Simulation summary

We ran r2SCAN+D3(BJ) on a neutral O vacancy (site 9 of 10) in TaNb3O10 [P1] (28-atom cell, from the pure elements) (remark: doubtful: it includes the strain energy of another functional's geometry) and found that its formation energy is 5.88 eV.
We ran PBEsol+DMFT on the Co-Ni-Ag compound Co2NiAg [P4/mmm] and found that its largest lasting moment of a d shell in the paramagnet is 1.576 μB and its largest instantaneous moment of a d shell is 1.843 μB.
When Lu2SnTe [I-42d] is calculated with LAK (remark: doubtful: it includes the strain energy of another functional's geometry), the formation energy is -0.45 eV/atom.
When the Pb_Ga defect in Ca-Y-Rh-Ga compound CaYRhGa [Amm2] (Pb doping level: 25%) is calculated with DFT-PBEsol, the density of states within about 0.4 eV of the Fermi level is 0.689 states/eV per atom.
When the Va_Pt (q = 0) defect (site 1 of 3) in lanthanum platinum aluminum germanide (La2Pt4AlGe3) [P-4m2] (vs. pure elements, 30 atoms/cell) is calculated with DFT-PBEsol, the formation energy is 1.41 eV.
When the Al_Ni defect (8-fold site) in hafnium iridium nickel silicide (Hf2IrNi3Si4) [P-4m2] (1-in-12 replacement) is calculated with DFT-PBEsol, the substitution energy is 0.80 eV.
When the Nb-Pd compound Nb5Pd2 [I4/mmm] is calculated with PBEsol+DMFT, the largest lasting moment of a d shell in the paramagnet is 0.135 μB, the largest instantaneous moment of a d shell is 1.761 μB and the mass enhancement of the quasiparticles is 1.116.
We ran DFT-HSE06 on the (11-20) surface of CoPdNi2 [P-6m2] (7.7 Å film) (remark: doubtful: the run may have ended in a false, metastable or unconverged electronic or spin state) and found that its work function is 4.34 eV.
When the (101) surface of Hf-Ni-Al compound Hf4NiAl [P4/mcc] (film thickness 6.1 Å) is calculated with PET-OMat-S (machine-learned potential), the surface energy is 1.72 J/m2.
We ran DFT-r2SCAN on the (100) surface of Pt-Cu compound Pt3Cu4 [C2/m] (film thickness 5.2 Å) and found that its work function is 4.77 eV.
When the Mg_Ni (q = 0) defect in Sr-Mg-Ni compound SrMg11Ni [C2/m] (52 atoms/cell) is calculated with r2SCAN+rVV10, the density of states within about 0.4 eV of the Fermi level is 0.497 states/eV per atom.
We ran HISS on yttrium scandium nitride (YSc2N3) [Pmmn] and found that its calculated smallest direct gap is 1.512 eV.